Simulation summary

- W-terminated WC(0001), bare, reaction Hf(NMe2)4 → Hf(NMe2)3* + NMe2* (Hf(NMe2)4 = tetrakis(dimethylamido)hafnium) at a full inhibitor layer of aniline (bound by aniline → C6H6N* + ½ H2; 3.4 per nm²), cell footprint 0.88 nm²: rev-vdW-DF2//r2SCAN+rVV10 (remark: not checked against measurements; crowded by its periodic images; from a constrained structure, not a true saddle; the layer has a lower form) activation barrier from the adsorbed state 6.66 eV
- wurtzite CoO(0001) with 5.7 bridging OH per nm² (a model of cobalt's native oxide), reaction O-H* + RuCpEt(CO)2 → O-Ru(C5H5)(CO)2* + C2H6 (RuCpEt(CO)2 = dicarbonyl(cyclopentadienyl)(ethyl)ruthenium), 1.40 nm² cell: rev-vdW-DF2//r2SCAN+rVV10 (remark: r2SCAN+rVV10 missed its lab check on barriers; this method nearly closes the oxide's gap) activation barrier from the adsorbed state 1.63 eV, apparent activation energy relative to the separated reactants 1.10 eV
- clean TiN(100), reaction LaCp3 → C15H14La* + H* (by C-H scission, on the surface's metal atoms; LaCp3 = tris(cyclopentadienyl)lanthanum) at a full inhibitor layer of aniline (bound by aniline → C6H6N* + ½ H2; 4.5 per nm²), cell footprint 1.78 nm²: rev-vdW-DF2//r2SCAN+rVV10 (remark: not checked against measurements; its electronic state is in doubt; other bonds change too) activation barrier from the adsorbed state 3.12 eV
- clean (10-10) facet of Ru, reaction Hf(NMe2)4 → C8H23HfN4* + H* (by C-H scission; Hf(NMe2)4 = tetrakis(dimethylamido)hafnium) at a full inhibitor layer of aniline (bound by aniline → C6H6N* + ½ H2; 3.3 per nm²), cell footprint 0.92 nm²: r2SCAN+rVV10 (remark: not checked against measurements; an unconfirmed saddle; crowded by its periodic images; r2SCAN+rVV10's magnetism here may be an artefact; the inhibitors move aside, over an unknown barrier) activation barrier from the adsorbed state 1.84 eV
- SiO2 (amorphous, Si-CH3 surface density 4.1/nm²), reaction Mo(PhEt)2 → Mo(PhEt)* + PhEt (Mo(PhEt)2 = bis(ethylbenzene)molybdenum), cell footprint 1.45 nm²: optB88-vdW//r2SCAN+rVV10 (remark: r2SCAN+rVV10 missed its lab check on barriers; a higher saddle may lie on the way; a lower path may exist; an unconfirmed saddle; may include the release of crowding strain; one patch of a glass that a learned potential made; the slab may have a lower form) activation barrier from the adsorbed state 1.66 eV, apparent activation energy relative to the separated reactants 0.70 eV
- amorphous Si3N4 with 4.3 NH2 and 4.3 NH per nm², carrying the product of N-H* + MoCp2H2 → N-MoH2(C5H5)* + CpH, reaction MoH2(C5H5)* + H2 → MoH3(C5H5)* + H* (with that H on an atom that held the fragment), cell footprint 1.16 nm²: rev-vdW-DF2//r2SCAN+rVV10 (remark: not checked against measurements; includes a rearrangement of the surface; its edge-sharing tetrahedra may be unusually reactive; one patch of a glass that a learned potential made; the slab has a lower form) activation barrier from the adsorbed state 0.76 eV
- amorphous MoO3 with 4.1 OH per nm² (a model of molybdenum's native oxide), carrying the product of O-H* + MoO2(acac)2 → O-MoO2(acac)* + Hacac, reaction MoO2(acac)* + H2 → MoHO(OH)(acac)*, cell footprint 1.46 nm²: r2SCAN+rVV10 (remark: not checked against measurements; a structure isn't fully relaxed; one patch of a glass that a learned potential made; the precursor's own reaction is doubtful) activation barrier from the adsorbed state 1.83 eV
- amorphous HfO2 with 6.7 OH per nm², reaction O-H* + Si(nPr)Cl3 → O-Si(nPr)Cl2* + HCl (Si(nPr)Cl3 = trichloro(propyl)silane), 1.19 nm² cell: optB88-vdW//r2SCAN+rVV10 (remark: r2SCAN+rVV10 missed its lab check on barriers; a higher saddle may lie on the way; includes a rearrangement of the surface; one patch of a glass that a learned potential made; other bonds change too; the saddle may be that of another motion) activation barrier from the adsorbed state 0.35 eV
- bare C54-TiSi2(001), reaction Hf(MeCp)2Me2 → C14H19Hf* + H* (by C-H scission; Hf(MeCp)2Me2 = dimethylbis(methylcyclopentadienyl)hafnium), 1.57 nm² cell: r2SCAN+rVV10 (remark: this method missed its lab check on barriers; includes a rearrangement of the surface; the slab has a lower form) activation barrier from the adsorbed state 0.93 eV
- bare Pt(111), reaction C5H14NSi* → CH2* + C4H12NSi* at a full inhibitor layer of (dimethylamino)trimethylsilane (bound by SiMe3(NMe2) → SiC5H14N* + ½ H2; 1.8 per nm²), 1.67 nm² cell: rev-vdW-DF2//r2SCAN+rVV10 (remark: r2SCAN+rVV10 missed its lab check on layers' densities and losses) activation energy (E_act) 0.70 eV
- clean (110) facet of Mo, reaction C2H5* + H2 → C2H6 + H* at a full inhibitor layer of iodoethane (bound by EtI → C2H5* + I*; 2.6 per nm²), cell footprint 1.54 nm²: r2SCAN+rVV10 (remark: this method missed its lab check on layers' densities and losses; a lower path may exist; the saddle may be that of another motion) activation barrier from the adsorbed state 0.49 eV, apparent activation energy relative to the separated reactants 0.43 eV, largest barrier from any local minimum along the path 1.43 eV
- Si(110), with one H on each top Si atom, reaction Si-H* + MoO2Cl2 → Si-MoO2Cl* + HCl, 1.25 nm² cell: r2SCAN+rVV10 (remark: this method missed its lab check on barriers; a higher saddle may lie on the way; a spin crossing wasn't calculated; an unconfirmed saddle) activation barrier from the adsorbed state 1.72 eV, apparent activation energy relative to the separated reactants 1.37 eV
- bare Co(0001), reaction Si(nPr)(OMe)3 → C6H15O3Si* + H* (by C-H scission; Si(nPr)(OMe)3 = trimethoxy(propyl)silane), 1.47 nm² cell: optB88-vdW//r2SCAN+rVV10 (remark: r2SCAN+rVV10 missed its lab check on barriers) activation barrier from the adsorbed state 0.91 eV, apparent activation energy relative to the separated reactants -0.42 eV
- Si0.5Ge0.5(100)-(2×1) with the dangling bond of each dimer atom saturated by one H, reaction Si-H* + Si3H8 → Si-SiH(SiH3)2* + H2, cell footprint 1.22 nm²: r2SCAN+rVV10 (remark: this method missed its lab check on barriers; one random arrangement of the alloy) activation barrier from the adsorbed state 2.18 eV, apparent activation energy relative to the separated reactants 1.73 eV
- clean (110) facet of W, reaction Mo(PhEt)2 → C16H19Mo* + H* (by C-H scission; Mo(PhEt)2 = bis(ethylbenzene)molybdenum) at a full inhibitor layer of aniline (bound by aniline → C6H6N* + ½ H2; 2.7 per nm²), less one molecule per cell,, cell footprint 1.48 nm²: optB88-vdW//r2SCAN+rVV10 (remark: not checked against measurements; crowded by its periodic images) activation barrier from the adsorbed state 0.64 eV
- amorphous Al2O3 with 7.2×10¹⁴ OH/cm², reaction Ru(acac)3 → Ru(acac)2* + acac* (Ru(acac)3 = tris(acetylacetonato)ruthenium), cell footprint 2.22 nm²: r2SCAN+rVV10 (remark: this method missed its lab check on barriers; a lower, reacted state exists; one patch of a glass that a learned potential made; the slab has a lower form) activation barrier from the adsorbed state 1.89 eV